Computed values

crystal  symmetry  case  method  volume per atom [Å3/atom]
gamma-TiAl  P4/mmm  +2.4% biaxial strain in the (100) plane  DFT (PBE)  16.8